HSE06 predicts that a Sc_Zr-Ta_Zr pair in monoclinic zirconia (P21/c, No. 14) (charge -1, spin 1/2, about C1 symmetry, nucleus: Ta with 7 O at 2.02 to 2.24 Å, part of the defect and with the most spin) (remark: transition-metal guests' couplings missed their lab check; much of the isotropic part may be the PAW potential's error; the PAW potential made test molecules' isotropic parts too large; the orbital term is left out, and may be large; the isotropic part lacks core polarization; in a test radical the isotropic part was over 25% off the all-electron value) has an isotropic ¹⁸¹Ta hyperfine coupling a of -437 MHz. r²SCAN gives MgZnO2 (Pmc2₁) with Al replacing 3.12% of the Zn atoms, a dopant density of 6.6×10²⁰ cm⁻³ (non-SOC calculation, ordered alloy host at its undoped r2SCAN lattice constants, periodic neutral impurity array) (remark: not checked against measurements) a band velocity relative to the undoped band's (corrected for the array's band folding, at the Fermi surface) of 1, a spectral weight kept by the unfolded band (at the Fermi surface) of 99 %, a share of the band on Al (at the Fermi surface) of 0.5 % and a share of the band on the replaced atom before doping (at the Fermi surface) of 1.0 %. HISS predicts that a single O vacancy near where Al2O3 meets the In-terminated (001) face of InP (3.3 Å into the amorphous Al2O3 from interface 2, the lower cation-terminated (001) face of InP against Al2O3, at a site bonded to 3 Al) (remark: one site in one model; a nearby site is lower; a lower state of another sort isn't counted; includes a wider rearrangement of the stack; a lower structure may be missing; the same calculation in HSE06 missed its lab check) has an effective correlation energy U (charge +1) of -1.17 eV. HSE06 gives a La_Zr-Ti_Hf pair in ordered Hf0.5Zr0.5O2 (Pc, No. 7) (polar orthorhombic phase, Hf and Zr in alternate (001) planes, charge -2, spin 1/2, about C1 symmetry, nucleus: Hf with 7 O at 2.04 to 2.23 Å, 3.49 Å from the atom with the most spin) (remark: hardly checked against measurements for such a metal; the isotropic part lacks core polarization) an isotropic ¹⁷⁷Hf hyperfine coupling a of 5.04 MHz and an axial ¹⁷⁷Hf hyperfine coupling b (A∥ = a + 2b) of 0.17 MHz.